{"formula": "Y3BiS6", "sg": "C2/m", "case": "(001) surface", "xc": "r2SCAN+rVV10", "semilocal ionisation energy [eV]": 7.21, "semilocal electron affinity [eV]": 5.07}
{"formula": "BaSnF6 (11-20) surface", "sg": "No. 148", "case": "against: Si", "xc": "r2SCAN+rVV10", "semilocal ionisation energy [eV]": 9.99, "semilocal electron affinity [eV]": 3.64}
{"formula": "ordered Li2Hg0.5Cd0.5SnS4 (010) surface", "sg": "No. 1", "xc": "r2SCAN+rVV10", "semilocal ionisation energy [eV]": 6.46, "semilocal electron affinity [eV]": 4.11}
{"formula": "antifluorite Li2Te", "sg": "Fm-3m", "case": "(111) surface, against: InP", "xc": "r2SCAN+rVV10", "semilocal ionisation energy [eV]": 4.63, "semilocal electron affinity [eV]": 1.77}
{"formula": "NaGaTe2", "sg": "I4/mcm", "case": "(110) surface, against: TiO2", "xc": "r2SCAN", "remark": "about 1.6 eV more on a face of like energy", "semilocal ionisation energy [eV]": 4.01, "semilocal electron affinity [eV]": 3.45}
{"formula": "CsNbOF4 (100) surface", "sg": "No. 5", "xc": "r2SCAN+rVV10", "semilocal ionisation energy [eV]": 8.89, "semilocal electron affinity [eV]": 3.82}
{"formula": "BaSrNF (11-20) surface", "sg": "No. 160", "xc": "r2SCAN+rVV10", "remark": "a learned potential puts a cut that couldn't be used 0.28 J/m² lower", "semilocal ionisation energy [eV]": 2.32, "semilocal electron affinity [eV]": 0.61}
{"formula": "CrW2Mo2O15 (001) surface", "sg": "No. 2", "xc": "r2SCAN+rVV10", "remark": "the crystal distorts in a learned potential", "semilocal ionisation energy [eV]": 8.91, "semilocal electron affinity [eV]": 6.75}
{"formula": "Cd2SbBr2", "sg": "P21", "case": "(001) surface, against: TiO2", "xc": "r2SCAN+rVV10", "semilocal ionisation energy [eV]": 5.92, "semilocal electron affinity [eV]": 4.56}
{"formula": "wolframite-type NiMoO4 (010) surface", "xc": "r2SCAN+U+rVV10", "remark": "about 1.0 eV more on a face of like energy", "semilocal ionisation energy [eV]": 6.76, "semilocal electron affinity [eV]": 4.33}
{"formula": "Mg2V2O7", "sg": "P-3", "case": "(0001) surface", "xc": "r2SCAN+rVV10", "remark": "a learned potential puts a cut that couldn't be used 0.22 J/m² lower", "semilocal ionisation energy [eV]": 9.62, "semilocal electron affinity [eV]": 7.28}
{"formula": "Rb2K4SeS2 (0001) surface", "sg": "No. 164", "xc": "r2SCAN", "remark": "about 0.4 eV more on a face of like energy", "semilocal ionisation energy [eV]": 2.98, "semilocal electron affinity [eV]": 0.48}
{"formula": "LiTlBaMgMoO4(PO4)2", "sg": "P-3", "case": "(0001) surface", "xc": "r2SCAN+rVV10", "semilocal ionisation energy [eV]": 9.42, "semilocal electron affinity [eV]": 6.19}
{"formula": "Li2CdSiSe4 (010) surface", "sg": "No. 31", "case": "against: water", "xc": "r2SCAN+rVV10", "semilocal ionisation energy [eV]": 5.91, "semilocal electron affinity [eV]": 3.44}
{"formula": "In2Ge2O7 (010) surface", "sg": "No. 14", "xc": "r2SCAN+rVV10", "remark": "about 0.5 eV more on a face of like energy", "semilocal ionisation energy [eV]": 8.19, "semilocal electron affinity [eV]": 5.53}
{"formula": "InPSe2S2 (100) surface", "sg": "No. 5", "xc": "r2SCAN+rVV10", "remark": "about 0.4 eV more on a face of like energy", "semilocal ionisation energy [eV]": 6.30, "semilocal electron affinity [eV]": 4.24}
{"formula": "Ra2Ba2O(O2)3 (001) surface", "sg": "No. 129", "xc": "r2SCAN", "remark": "about 0.9 eV less on a face of like energy", "semilocal ionisation energy [eV]": 3.80, "semilocal electron affinity [eV]": 1.67}
{"formula": "NiV2O6 (001) surface", "sg": "No. 12", "xc": "r2SCAN+U+rVV10", "semilocal ionisation energy [eV]": 7.07, "semilocal electron affinity [eV]": 4.55}
{"formula": "ordered Mg0.8Cd0.2Te (001) surface", "sg": "No. 119", "case": "against: water", "xc": "r2SCAN+rVV10", "semilocal ionisation energy [eV]": 5.75, "semilocal electron affinity [eV]": 3.06}
{"formula": "AgSnF6 (010) surface", "sg": "No. 2", "xc": "r2SCAN+rVV10", "semilocal ionisation energy [eV]": 9.14, "semilocal electron affinity [eV]": 8.14}
{"formula": "Cs2Li2Cu2Te3", "sg": "I-4m2", "case": "(001) surface, atoms: as cut", "xc": "r2SCAN+rVV10", "semilocal ionisation energy [eV]": 1.27, "semilocal electron affinity [eV]": 0.22}
{"formula": "Ca3WO6 (11-20) surface", "sg": "No. 146", "case": "against: GaN", "xc": "r2SCAN", "remark": "a learned potential puts a cut that couldn't be used 0.31 J/m² lower", "semilocal ionisation energy [eV]": 6.62, "semilocal electron affinity [eV]": 2.64}
{"formula": "Mo2O5(SO4)", "sg": "No. 2", "case": "(001) face", "xc": "r2SCAN+rVV10", "semilocal ionisation energy [eV]": 9.49, "semilocal electron affinity [eV]": 7.75}
{"formula": "BaIn2SiS6 (11-20) surface", "sg": "No. 144", "case": "against: water", "xc": "r2SCAN+rVV10", "remark": "from the mean of two faces 0.3 eV apart", "semilocal ionisation energy [eV]": 6.10, "semilocal electron affinity [eV]": 3.35}
{"formula": "TlAl3V4O16 (0001) surface", "sg": "No. 148", "xc": "r2SCAN+rVV10", "semilocal ionisation energy [eV]": 8.72, "semilocal electron affinity [eV]": 6.21}
{"formula": "Sr2NF (10-14) surface", "sg": "No. 166", "xc": "r2SCAN", "remark": "about 0.6 eV more on a face of like energy", "semilocal ionisation energy [eV]": 2.62, "semilocal electron affinity [eV]": 0.66}
{"formula": "Dy6H8O3Cl4", "sg": "P3m1", "case": "(0001) surface, against: GaAs", "xc": "r2SCAN+rVV10", "remark": "from the mean of two unlike faces; 4f levels left out", "semilocal ionisation energy [eV]": 5.80, "semilocal electron affinity [eV]": 4.31}
{"formula": "Ag2HfCl6 (0001) surface", "sg": "No. 148", "xc": "r2SCAN+rVV10", "semilocal ionisation energy [eV]": 7.45, "semilocal electron affinity [eV]": 3.96}
{"formula": "Sr4Bi2ScInO12 (001) surface", "sg": "No. 2", "case": "against: water", "xc": "r2SCAN+rVV10", "remark": "from the mean of two faces 1.7 eV apart; about 1.5 eV more on a face of like energy; a learned potential puts a cut that couldn't be used 0.10 J/m² lower", "semilocal ionisation energy [eV]": 5.36, "semilocal electron affinity [eV]": 3.27}
{"formula": "GeNb2Mo4S12", "sg": "Pnnm", "case": "(010) surface, against: TiO2", "xc": "r2SCAN", "semilocal ionisation energy [eV]": 5.08, "semilocal electron affinity [eV]": 4.34}
{"formula": "LiCd2InS4 (001) surface", "sg": "No. 10", "xc": "r2SCAN", "semilocal ionisation energy [eV]": 6.69, "semilocal electron affinity [eV]": 5.11}
{"formula": "Ba2Ta2O7 (010) surface", "sg": "No. 63", "case": "atoms: as cut", "xc": "r2SCAN", "semilocal ionisation energy [eV]": 4.63, "semilocal electron affinity [eV]": 1.11}